MACE-MPA-0 (machine-learned potential) predicts that BaSrZr2O6 (I-42m) (remark: doubtful: the cell and its end members may not have kept one structure) has a ΔH_mix relative to BaZrO3 (I4/mcm) and SrZrO3 (I4/mcm) of 6.519 meV per atom.